Simulation summary

Formula & Symmetry & System & Method & Remark & Result \\
\hline
SrNi4Sn2 & - & (101) slab, about 8 Å thick, with platinum in place of the outermost nickel & DFT-PBEsol & - & work function Φ 4.0 eV \\
MnFe2Ni3 & Amm2 & - & DFT-r2SCAN & - & N(E) within ~0.2 eV of E_F 0.674 states/eV per atom; spin polarisation near the Fermi level -49.45 %; maximum atom-resolved spin moment 3.338 Bohr magnetons \\
TiMo2Al(110) & F-43m & film thickness 4.4 Å & PET-OMat-S (machine-learned potential) & - & surface energy 2.0 J m⁻² \\
Magnéli phase Ti6O11 & P-1 & Cl incorporated on the O sublattice (ClO) (site 3 of 11), site fraction 1/22 & MS-PBEl & - & N(E) within ~0.4 eV of E_F 0.297 states/eV per atom; spin polarisation near the Fermi level 59.40 %; cell spin magnetic moment 4.997 Bohr magnetons; maximum atom-resolved spin moment 0.637 Bohr magnetons \\
Ta4Ni5Sn5 & I-4 & neutral Sn vacancy (VSn) (9-fold site), 28 atoms per supercell, pure elements as reference & DFT-HSE06 & doubtful: it includes the strain energy of another functional's geometry & defect formation energy 5.0 eV \\
Ba2CaMg3 & P4/mmm & Zr incorporated on the Ca sublattice (ZrCa), doped with 11.1% zirconium & DFT-r2SCAN & - & lattice parameter a 4.185 Å; lattice parameter c 12.89 Å; average of the 8 shortest interatomic distances from the doping site 3.134 Å; ΔV_atom/V_atom -1.473 % \\
NiAg5Cu6Sn4 & Pm & neutral Ag-on-Cu antisite (next to 2 Ag, 4 Cu, 2 Ni and 4 Sn), 32-atom cell & DFT-PBEsol & - & N(E) within ~0.4 eV of E_F 0.310 states/eV per atom \\
Ca2AsI & R-3m & neutral I interstitial, 28-atom cell, from the pure elements & SevenNet-l3i5 (machine-learned potential) & - & defect formation energy 0.7 eV \\
La2Ir4Sn3Sb & P-4m2 & neutral O interstitial, 30-atom cell & GAM & - & N(E) within ~0.4 eV of E_F 0.580 states/eV per atom \\
Co2Pt2Ni3 & I4/mmm & - & DFT-PBEsol & - & calculated band gap 0.0 eV \\
Ta4Te3S5 & Pm & - & DFT (LDA) & doubtful: it includes the strain energy of another functional's geometry & alloy formation enthalpy from the R3m parent compounds TaS2 and TaTe2 0.947 meV/atom \\
NbW4(100) & C2/m & film thickness 19.4 Å & BEEF-vdW & - & N(E) within ~0.2 eV of E_F 0.536 states/eV per atom \\
K2Ir2TeSe3 & Cm & - & PBEsol0 & - & calculated band gap 2.3 eV \\
Sc4RhGa3(110) & P4/mmm & film thickness 9.3 Å & DFT-PBEsol & - & surface energy 1.4 J m⁻² \\
Zr3TaSi2(110) & Fmm2 & film thickness 11.3 Å & DFT-PBEsol & - & work function Φ 3.5 eV \\
Mn2CoAl3 & P4/mmm & Ge incorporated on the Al sublattice (GeAl) (12-fold site), site fraction 1/12 & DFT-r2SCAN & - & N(E) within ~0.4 eV of E_F 0.432 states/eV per atom; spin polarisation near the Fermi level -21.55 %; cell spin magnetic moment 20.81 Bohr magnetons; maximum atom-resolved spin moment 2.889 Bohr magnetons \\